First-principles data

| Formula | Space group | Method | Bulk modulus [GPa] |
|---|---|---|---|
| orthorhombic Ga$_2$MnPO$_8$ | Cmmm | DFT-PBEsol | 211 |
| CrRh6Ru | P4/mmm | SevenNet-l3i5 (machine-learned potential) | 257 |
| orthorhombic AlPd$_5$ | Cmmm | DFT-PBEsol | 196 |
| orthorhombic AuPd$_3$ | Cmmm | CHGNet 0.3.0 (machine-learned potential) | 150 |